ωB97M-V//ωB97X-D3(BJ) gives the gas-phase dissociative ionization e⁻ + InCl2(NEtMe) → InCl(NEtMe)⁺ (rearranged) + Cl + 2 e⁻ (remark: not checked against measurements) a thermochemical threshold energy at 0 K of 10.75 eV.
HSE06 on r2SCAN+rVV10 geometries gives wurtzite GaN with Si on 18.8% of the cation sites and compensating vacancies on 6.25% of the cation sites (stress-free, one quasi-random Ga36Si9N48 cell, uniform polarization reversal through the layered hexagonal structure) (remark: not checked against measurements) a switching barrier of 425.7 meV per formula unit.
r2SCAN gives zinc-blende SiC (3C, F-43m) with 3.12% Bi substitution on the C sublattice (1.5×10²¹ dopants/cm³) (periodic dopants in the neutral charge state, lattice vectors of the r2SCAN-relaxed undoped host) (remark: not checked against measurements) a mean linear lattice strain if the cell were freed of 1.238 %, a linear lattice strain per dopant density of 8.19 Å³ and a calculated change in the band gap from the dopants' lattice strain alone of 0.024 eV.
HISS predicts that H in an interstitial position in 4H-silicon carbide (total magnetic moment 0 μB for q = +1 and 1 μB for q = 0) (remark: one charge is never the lowest (negative U); one vibration describes it poorly; such barriers missed their lab check, and real ones can be far lower) has a classical capture barrier from the configuration-coordinate curves (hole capture at charge 0) of 0.02 eV.
r2SCAN ΔSCF on r2SCAN+rVV10 geometries predicts that an N atom (in C8H25N4Zr; bonded to 2 C and Zr; one of 2 alike) of reacted Zr(NMe2)4 (turned into C8H25N4Zr (with H from the slab, on Ga and O)) on amorphous InGaZnO4 surface at a coverage of 6.9 OH per nm² (coverage 0.86 × 10¹⁴ cm⁻²) (remark: not checked against measurements; one small patch, and a learned potential made the glass; the surface is metastable, as it has a lower form; other products may be lower) has a core-level N 1s binding-energy shift (relative to N bonded to 2 C and Zr in gaseous Zr(NMe2)4) of -0.59 eV, an initial-state part of the N 1s shift (relative to N bonded to 2 C and Zr in gaseous Zr(NMe2)4) of 0.31 eV and a final-state (screening) part of the N 1s shift (relative to N bonded to 2 C and Zr in gaseous Zr(NMe2)4) of -0.90 eV.
LAK on r2SCAN geometries gives an In atom (bonded to 6 O; to 5 O without the defect; 3.96 Å from the defect) at an O vacancy holding one H (charge -1; as H on metal; the missing O was bonded to 4 In; nearest metals In at 1.8 Å, In at 2.0 Å, In at 2.6 Å, In at 2.8 Å and In at 3.4 Å) in amorphous oxide with a metal composition of In:Ga:Zn = 4:1:1 (remark: such values missed their lab check, which had only other elements; a learned potential made the glass; it may ionize in a larger cell; metals trap two of the electrons, and in HSE06 such forms are almost never as stable as charge +1) a quadrupole coupling C_Q of ¹¹⁵In of -242 MHz.
r2SCAN+rVV10 gives a freestanding HfO2 membrane with (100) faces and 6 cation layers, derived from the antipolar orthorhombic Pbca polymorph (Miller indices referred to a 10.0 × 5.2 × 5.0 Å cell, 4 H2O adsorbed per 26 Å² surface cell on each side) (remark: not checked against measurements) a change from the bulk in the spacing between cation layers 1 and 2 (counted from the surface, mean of both faces) of -0.2 %, a change from the bulk in the spacing between cation layers 2 and 3 (counted from the surface, mean of both faces) of 0.0 % and a change from the bulk in the spacing between cation layers 3 and 4 (counted from the surface, mean of both faces) of 0.1 %.
scalar-relativistic ωB97M-V gives an isolated pair of neutral Tc atoms (lowest electronic state found, relative to the separate atoms) (remark: not checked against measurements) an interaction energy (1.3 Å apart) of 34.12 eV, an interaction energy (1.4 Å apart) of 17.75 eV, an interaction energy (1.5 Å apart) of 8.048 eV, an interaction energy (1.6 Å apart) of 2.580 eV, an interaction energy (1.8 Å apart) of -1.475 eV and an interaction energy (2 Å apart) of -1.736 eV.